According to PBEsol, the band of the Hf-O stretch of OH bonded to Hf and Zr (one mode per cell) at the reacting site after the step O-H* + ZrCl4 → O-ZrCl3* + HCl on hydroxylated monoclinic HfO2(-111), with 2.3 terminal OH and 2.3 bridging OH per nm² (1.3 nm² cell) (remark: such values missed their lab check in r2SCAN+rVV10; the product may have lower forms; less sure, as it couples to atoms that were held) has a harmonic wavenumber of 425 cm^-1.
At the r2SCAN+rVV10 level, a loss peak (mostly the Si-H stretch of SiH bonded to three Si) in the infrared difference spectrum (after less before, reacting groups only, field normal to the surface, 20 cm-1 line width) of the step GeCl4(g) → GeCl3* + Cl* (at two bonded surface atoms (bare Si and bare Si)) on otherwise H-terminated Si(110) (1.3 nm² supercell) (remark: the product may have lower forms) shows a harmonic wavenumber of 2143 cm^-1.
At the PBEsol level, the band of the O-H stretch of weakly hydrogen-bonded OH bonded to Si (3 modes per cell) at the reacting site after the step O-H* + HfCl4 → O-HfCl3* + HCl on OH-terminated 4H-SiC(0001) (one OH per surface Si atom) (1.0 nm² supercell) (remark: an idealized termination; the product may have lower forms) shows an intensity-weighted centroid of the harmonic frequencies of 3530 cm^-1.
At the r2SCAN+rVV10 level, the band of the bend of OH bonded to two Al and Hf (mixed with the bend of OH bonded to two Al; the higher in wavenumber of 2 such; one mode per cell) at the reacting site before the step O-H* + (O)2HfCl2* → (O)3HfCl* + HCl (earlier: HfCl4 binds at O-H and loses Cl as HCl, then the grafted group loses Cl as HCl to another O-H) on hydroxylated α-Al₂O₃(0001) surface with 15.3 bridging OH groups per nm² (1.4 nm² supercell) (remark: such values missed their lab check in r2SCAN+rVV10) shows a harmonic wavenumber of 847 cm^-1.
At the r2SCAN+rVV10 level, the band of the Si-O stretch of O bonded to Hf and Si (mixed with the Si-O stretch of OH bonded to Si; antisymmetric Hf-O stretch of O bonded to Hf and Si; the lower in wavenumber of 2 such; one mode per cell) at the reacting site after the step O-H* + O-HfBr3* → (O)2HfBr2* + HBr (earlier: HfBr4 binds at O-H and loses Br as HBr) on OH-terminated amorphous SiO₂ (4.1 OH nm⁻²) (1.5 nm² supercell) (remark: such values missed their lab check in r2SCAN+rVV10; one small patch, and a learned potential made the glass; the product may have lower forms) shows a harmonic wavenumber of 987 cm^-1.
According to PBEsol, the band of the bend of SiH bonded to two Ge and Si (2 modes per cell) at the reacting site after the step PH3(g) → PH2* + H* (at the two atoms of one dimer (bare Si and bare Si)) on clean Si₀.₂₅Ge₀.₇₅(001)-2×1 slab (2.5 nm² supercell) (remark: the product may have lower forms) has an intensity-weighted centroid of the harmonic frequencies of 576 cm^-1.
According to rev-vdW-DF2, the band of the in-plane vibration of H bonded to three Ru (the higher in wavenumber of 2 such; one mode per cell) at the reacting site after the step RuCp2 → C10H9Ru* + H* (RuCp2 dissociates at a C-H bond of a ring) on Ru(0001), with a quarter layer of O in hcp hollows (2×2) (1.0 nm² supercell) (remark: such values missed their lab check in r2SCAN+rVV10; the product may have lower forms) has a harmonic wavenumber of 886 cm^-1.
According to rev-vdW-DF2, the band of the bend of CH bonded to two C and two Mo (mixed with the C-C stretch of CH bonded to two C and two Mo; C-C stretch of CH bonded to two C and Mo; the 5th highest in wavenumber of 7 such; one mode per cell) at the reacting site before the step C5H5* + H* → CpH (earlier: CpH dissociates at a bond to H) on pristine Mo(110) (1.1 nm² supercell) (remark: such values missed their lab check in r2SCAN+rVV10) has a harmonic wavenumber of 972 cm^-1.
At the rev-vdW-DF2 level, the band of the symmetric N-H stretch of hydrogen-bonded NH2 bonded to Si (one mode per cell) at the reacting site after the step N-H* + SiMe3(NMe2) → N-SiMe3* + HNMe2 on amorphous Si₃N₄ surface terminated with 4.3 NH₂ and 4.3 NH groups per nm² (1.2 nm² supercell) (remark: such values missed their lab check in r2SCAN+rVV10; one small patch, and a learned potential made the glass; the product may have lower forms) shows a harmonic wavenumber of 3330 cm^-1.
At the r2SCAN+rVV10 level, the band of the O-H stretch of weakly hydrogen-bonded OH bonded to Ga (one mode per cell) at the reacting site before the step O-SiH2(NHtBu)* + H2O → O-SiH2(OH)* + tBuNH2 (earlier: SiH2(NHtBu)2 binds at O-H and loses NHtBu as tBuNH2) on OH-terminated amorphous InGaZnO₄ (6.9 OH nm⁻²) (1.2 nm² supercell) (remark: such values missed their lab check in r2SCAN+rVV10; one small patch, and a learned potential made the glass) shows a harmonic wavenumber of 3817 cm^-1 and a harmonic band position after H → D exchange of 2778 cm^-1.
At the RPBE at r2SCAN's lattice level, C on N's site next to Sc on Al's site in wurtzite AlN [P63mc] (charge +3, C1 symmetry, local vibrational mode: the only one, mainly a stretch of N-C) shows a harmonic wavenumber of 1118 cm^-1.
According to r²SCAN, Na on In's site in bixbyite In2O3 [Ia-3] (charge -2, S6 symmetry, local vibrational mode: the only one, 2-fold degenerate, in a phonon gap) (remark: its lab check passed, but had no case like this; may lie within the host's longitudinal optical band) has a harmonic wavenumber of 273 cm^-1.